DFT results

Task: estimate the DFT-LDA result for Li2Ag2SO (space group Immm, no. 71) (remark: doubtful: it includes the strain energy of another functional's geometry).
Answer: energy of mixing from LiAgO and LiAgS in the I4/mmm structure 13.37 meV/atom